Calculated properties

Sc2TiRu3 in No. 164
functional: LDA
remark: doubtful: it includes the strain energy of another functional's geometry
formation energy: -0.64 eV per atom

Ga4AlP4As in No. 160
functional: WC
remark: doubtful: it includes the strain energy of another functional's geometry
formation energy: -0.41 eV per atom

ordered TiSi0.5Ge1.5 in No. 13
functional: PET-OMat-S (machine-learned potential)
formation energy: -0.44 eV per atom

Sc2GaN3 in No. 164
functional: PBE
formation energy: -1.25 eV per atom

CsNC in No. 38
functional: LDA
remark: doubtful: it includes the strain energy of another functional's geometry
formation energy: -0.25 eV per atom
measured: CsNC (Pm-3m): formation enthalpy -27 kcal/mol (298 K)

MoSiC2 in No. 115
functional: r2SCAN
formation energy: 0.36 eV per atom

C11b niobium disilicide in No. 139
functional: LDA
formation energy: -0.53 eV per atom
measured: NbSi2 (P6222): formation enthalpy -32.1 kcal/mol (298 K)

Pd2BiSb in P-6m2
functional: WC
remark: doubtful: it includes the strain energy of another functional's geometry
formation energy: -0.37 eV per atom

VTaC2 in R-3m
functional: PET-OMat-S (machine-learned potential)
formation energy: -0.52 eV per atom

Li4GeSiS6 in Cm
functional: PBE+D3
remark: doubtful: it includes the strain energy of another functional's geometry
formation energy: -1.09 eV per atom

Cs2TiBrICl4 in No. 107
functional: PET-OMat-S (machine-learned potential)
formation energy: -1.85 eV per atom

Cu3Ni in Pm-3m
functional: PET-OMat-S (machine-learned potential)
formation energy: 0.01 eV per atom